Simulation summary

We ran rev-vdW-DF2//r2SCAN+rVV10 on the reaction Ru(EtCp)2 → C14H17Ru* + H* (by C-H scission; Ru(EtCp)2 = bis(ethylcyclopentadienyl)ruthenium) at a full inhibitor layer of aniline (bound by aniline → C6H6N* + ½ H2; 2.6 per nm²), less one molecule per cell, on pristine Mo(110) (supercell area of 1.54 nm²) (remark: not checked against measurements) and found that its TS energy relative to separated reactants is -0.62 eV, its activation energy from the adsorbed state is 0.13 eV, its change in transition-state energy due to the inhibitor (inhibited − uninhibited, most favorable site on each) is 2.07 eV and its adsorbed-product state energy with respect to the isolated reactants is -1.66 eV.